First-principles data

In2KF8 (space group C2/m, No. 12)
functional: r²SCAN
conduction-band density-of-states effective mass: 3.2 m₀
N_C (300 K): 1.4e+20 cm⁻³
absolute energy difference between the majority- and minority-spin conduction band edges: 3.73 eV
valence-band hole effective mass: 5.8 m₀
DOS effective mass m*_DOS (holes): 12 m₀
effective density of states in the valence band at 300 K: 1.1e+21 cm⁻³

TcAgLiF6 (space group P-31c, No. 163)
functional: r²SCAN
conduction-band density-of-states effective mass: 34 m₀
N_C (300 K): 5e+21 cm⁻³
energy distance to the next-lowest conduction band with the same spin orientation: 0.05 eV
valence-band hole effective mass: 12 m₀
DOS effective mass m*_DOS (holes): 15 m₀
effective density of states in the valence band at 300 K: 1.4e+21 cm⁻³

Cd2RbCs2F7 (space group I4/mmm, No. 139)
functional: r²SCAN
conduction-band density-of-states effective mass: 0.50 m₀
N_C (300 K): 8.7e+18 cm⁻³
gap to the next-higher conduction band: 1.15 eV
valence-band hole effective mass: 2.1 m₀
DOS effective mass m*_DOS (holes): 9.4 m₀
effective density of states in the valence band at 300 K: 7.3e+20 cm⁻³

(NS2)(AsF6) (space group C2/m)
functional: r²SCAN+rVV10
conduction-band density-of-states effective mass: 9.8 m₀
N_C (300 K): 7.7e+20 cm⁻³
gap to the next-higher conduction band: 0.02 eV
valence-band hole effective mass: 3.0 m₀
DOS effective mass m*_DOS (holes): 5.4 m₀
effective density of states in the valence band at 300 K: 3.1e+20 cm⁻³